First-principles data

Sc₆Fe₂Tl(1 1 0) [Immm]; r2SCAN meta-GGA; work function φ 3.51 eV